First-principles data

Formula & Case & Functional & Remark & log10 of the rate constant in s⁻¹ at 100 °C & log10 of the rate constant in s⁻¹ at 200 °C & log10 of the rate constant in s⁻¹ at 300 °C & log10 of the rate constant in s⁻¹ at 400 °C \\
\hline
amorphous InGaZnO4 with 6.9 OH per nm² & reaction O-H* + O-SiH(NMe2)2* → (O)2SiH(NMe2)* + HNMe2 (later ligand exchange; following O-H* + SiH(NMe2)3 → O-SiH(NMe2)2* + HNMe2; the grafted Si is bonded to one O of the surface), 1.16 nm² cell & transition-state theory on RPBE//r²SCAN+rVV10 & r2SCAN+rVV10 missed its lab check on barriers; may be largely strain; one patch of a glass that a learned potential made & -5.3 & -1.4 & 1.1 & 2.9 \\